## zinc–niobium neutral-atom pair in isolation, lowest potential curve found, separated-atom asymptote set to zero
scalar-relativistic ωB97M-V results
remark: not checked against measurements
interaction energy at a separation of 0.3 Å: 7895.3 eV
interaction energy at a separation of 0.35 Å: 5313.7 eV
interaction energy at a separation of 0.4 Å: 3689.2 eV
interaction energy at a separation of 0.45 Å: 2627.9 eV
interaction energy at a separation of 0.5 Å: 1931.6 eV
interaction energy at a separation of 0.6 Å: 1052.2 eV

## an isolated pair of neutral Y and Pt atoms, lowest electronic state found, relative to the separate atoms
scalar-relativistic ωB97M-V results
remark: not checked against measurements
interaction energy at a separation of 0.35 Å: 10269.5 eV
interaction energy at a separation of 0.4 Å: 7069.5 eV
interaction energy at a separation of 0.45 Å: 4959.6 eV
interaction energy at a separation of 0.5 Å: 3512.3 eV
interaction energy at a separation of 0.6 Å: 1883.3 eV
interaction energy at a separation of 0.7 Å: 1090.2 eV

## F on O's site in amorphous In-Ga-Zn oxide (In:Ga:Zn = 1:1:2), at an O site originally bonded to Zn at 1.97 Å, In at 2.12 Å, In at 2.17 Å, In at 2.30 Å, Fermi level at the conduction band minimum, against ½F2 and ½O2
HSE06 results
remark: a learned potential made the glass; not checked against measurements; one site in one model
energy required to form the defect in charge state +1: -0.50 eV

## B19 IrMo in Pmma, orthorhombic
r²SCAN results
remark: not checked against measurements
areal ballistic conductance for transport normal to the (111) plane: 1.14 ×10¹⁵ S/m²
average Sharvin conductance per unit area over all plane orientations: 1.10 ×10¹⁵ S/m²

## AlI2Pd5 in I4/mmm, tetragonal, relaxed using the r2SCAN functional
GGA-PBEsol results
remark: without dispersion, so weakly bound layers or chains may lie too far apart
average Fermi velocity: 3.86 ×10⁵ m/s

## dried amorphous SiO2, with strained, exposed Si and 1.4 free OH per nm², C atom (in C2H6N; bonded to 3 H and N; one of 2 alike) of reacted Ta(NMe2)5 (split into C8H24N4Ta (on O) and C2H6N (on Si)), coverage 0.69 per nm²
PBEsol ΔSCF on r2SCAN+rVV10 geometries results
remark: not checked against measurements; one small patch, and a learned potential made the glass; the surface is metastable, as it has a lower form; other products may be lower
core-level C 1s binding-energy shift (relative to C bonded to 3 H and N in gaseous Ta(NMe2)5): 0.97 eV

## Hf-for-W substitution in a freestanding 2H-phase WSe2 monolayer
rev-vdW-DF2 results
remark: a lower bound, as the guest's own compounds aren't counted; not checked against measurements
E_f(q = 0), W-rich, μ_Hf = μ(hcp Hf): -0.73 eV
E_f(q = 0), Se-rich, μ_Hf = μ(hcp Hf): -2.21 eV

## single H2S molecule on freestanding graphene with a pore formed by removing one six-carbon ring and capping each of the 6 edge atoms with one H, at the saddle point for passage through the sheet
r2SCAN+rVV10 results
center-of-mass distance from the midplane of the sheet: 0.00 Å
centre-of-mass distance from the centre of the defect measured parallel to the sheet: 0.07 Å
acute angle between the line from the molecule's S to the mean of its H and the sheet's normal: 90 degrees
net molecular charge (Bader): 0.05 e
shortest distance from the molecule's H to the sheet's H: 1.83 Å
d_min(S_mol–H_sheet): 2.09 Å

## incorporated water (one molecule, as H2O or two hydroxyls) in amorphous In-Ga-Zn-O with [In]:[Ga]:[Zn] = 1:4:1, at a site beside a void where it rests at charge 0 as two hydroxyls, with O bonded to Ga at 1.84 Å, Zn at 2.09 Å, and O bonded to In at 2.21 Å, In at 2.26 Å, In at 2.44 Å
HSE06 results
remark: a learned potential made the glass; not checked against measurements, and a related check on crystals missed; one site in one model
energy of the hydroxyl pair with respect to the undissociated molecule: -0.91 eV

## TaSi2 in P6222, Ag migration by the vacancy mechanism, on Si's site, paired with a vacancy of Si, rich limits set by the pure elements or spontaneous vacancies, ignoring other compounds
r²SCAN results
remark: this method missed its lab check; diffusion in real samples may be far faster
diffusion activation energy at the equilibrium vacancy concentration under Ta-rich conditions: 2.22 eV
diffusion activation energy at the equilibrium vacancy concentration under Si-rich conditions: 2.91 eV

## amorphous oxide of In and Ga in the atomic ratio 1:2, O atom (bonded to 1 In and 2 Ga; to 2 Ga without the defect; 2.81 Å from the defect) at an O vacancy (charge 0; the missing O was bonded to 2 In and 2 Ga; nearest metals Ga at 1.5 Å, In at 1.9 Å, In at 2.3 Å, Ga at 2.5 Å and Ga at 3.4 Å)
r²SCAN results
remark: not checked against measurements; a learned potential made the glass; with the core hole its sign may differ
initial-state contribution to the O 1s binding energy shift from the average over O atoms in the defect-free film: -0.55 eV
O 1s binding energy shift in the initial-state approximation, relative to the same atom without the defect: -0.24 eV

## polar o-phase of Hf0.5Zr0.5O2 (Pca2_1) with Ge substituting 6.25% of the cations and 1.56% of the O sites left vacant without charge compensation, all stresses relaxed to zero, one SQS model Hf15Zr15Ge2O63, homogeneous (not domain-wall) switching with polar and spacer layers swapped
r²SCAN results
remark: not checked against measurements; another path to the same state is lower
polarization switching barrier: 56.4 meV per formula unit

## gas-phase reaction Y(OEt)3 + NH3 → Y(NH2)(OEt)2 + EtOH
PBE0-D3(BJ) results
remark: not checked against measurements
enthalpy of reaction at 298 K: 78.4 kJ/mol
ΔrS(298 K, 1 bar): 18 J/(mol K)

## gas-phase dissociation Mo(NtBu)(NH2)2 → Mo(NH2)2 + NtBu
B2GP-PLYP-D3(BJ)//ωB97X-D3(BJ) results
remark: not checked against measurements; a ground state's spin is unsure
bond dissociation energy at 0 K: 4.99 eV

## CoSi2(111) without adsorbates, its outer trilayer consisting of one Co plane between two Si planes, Si atom (bonded to 2 F, and to Co and Si of the surface) of intact adsorbed SiF2, coverage 0.91 × 10¹⁴ cm⁻²
PBEsol ΔSCF on r2SCAN+rVV10 geometries results
remark: not checked against measurements
Si 2p3/2 binding energy shift relative to Si bonded to 2 F in gas-phase SiF2, with the work function of the adsorbate-free surface added: -3.85 eV

## a-In–Ga–Zn–O with cation ratio In:Ga:Zn = 3:1:2, In atom (bonded to 5 O at 2.09 to 2.25 Å), non-defective cell, melt-quench realization 5
LAK on r2SCAN geometries results
remark: such values missed their lab check, which had only other elements; a learned potential made the glass
QCC C_Q for In-115: 173 MHz